Compound	System	Method	Remark	Result
amorphous SiO₂ surface model (OH coverage = 4.1 nm⁻²)	band of the antisymmetric Si-O stretch of OH bonded to Si (mixed with the bend of OH bonded to Si; one mode per cell) at the reacting site before the step O-H* + SiMe3Cl → O-SiMe3* + HCl, slab model with a cell area of 1.5 nm²	rev-vdW-DF2	not checked against measurements; one small patch, and a learned potential made the glass	per-cell infrared absorption intensity for light polarized normal to the surface 29 km/mol
interstitial H in amorphous In-Si oxide (In:Si = 5:1)	155-atom sample no. 6	DD-PBE0 + transition-state theory with r2SCAN prefactors	a learned potential made the glass; the activation energy is too high, to judge by measurements on In-Ga-Zn oxides	log10 D (cm²/s) at 100 °C, q = +1 -22.7; log10 D (cm²/s) at 200 °C, q = +1 -18.3; log10 D (cm²/s) at 300 °C, q = +1 -15.4; log10 D (cm²/s) at 400 °C, q = +1 -13.3